DFT results

With DFT (r2SCAN), we obtain for Zr6SiGe5 in C2 a volume of 18.6 Å^3/atom.
Calculations on Rb2MgFeH6 in P-3m1 with PET-OMat-S (machine-learned potential) yield a VRH shear modulus G of 12.38 GPa, a polycrystalline Young's modulus (Hill) of 31.12 GPa, a C11 of 35.18 GPa, a C12 of 13.87 GPa, a C13 of -1.18 GPa and a C33 of 112.1 GPa.
Calculations on the (100) surface of BaRuP in P4/nmm (8.1 Å film) with hybrid DFT (HSE06) yield a work function φ of 3.01 eV.
Calculations on Ba-site K (KBa) in Ba2NdCu2NbO8 in P4/mmm (substitution level 1/4) with SevenNet-0 (machine-learned potential) yield a substitution energy of 3.34 eV.
Calculations on a 2D sheet of HfTaTi2Se8 in Cm (1L nanosheet) with HSE12s yield a work function φ of 5.12 eV.
Calculations on a 2D sheet of TaMoS2Te2 in Pm (2 layers thick) with hybrid DFT (HSE06) (remark: doubtful) yield a work function φ of 5.21 eV.
Calculations on a neutral Fe-site vacancy (VFe) (site 2 of 2) in KFeSSe in P2 (supercell size: 48 atoms, reference: pure elements) with DFT-PBEsol (remark: doubtful) yield an E_form of 2.50 eV.
With hybrid DFT (HSE06), we obtain for LiLuSTe in P3m1 an average electron effective mass of 0.64 mₑ.
With DFT (LDA), we obtain for the (110) surface of Ag4Zn5Al in P4/mmm (5.9 Å film) (remark: doubtful) an average DOS within approximately ±0.2 eV of the Fermi level of 0.351 states/eV per atom.
Calculations on Cu-site Zn (ZnCu) (8-fold site) in YCu3Ga2 in Cmmm (substitution level 1/18) with r²SCAN+SOC yield an average DOS within approximately ±0.4 eV of the Fermi level of 0.333 states/eV per atom.
With DFT (r2SCAN), we obtain for Pd3NiGe4 in Pm a computed electronic band gap of 0.00 eV.
Calculations on HfTiSi2O8 in Imm2 with BEEF-vdW yield a computed electronic band gap of 1.83 eV.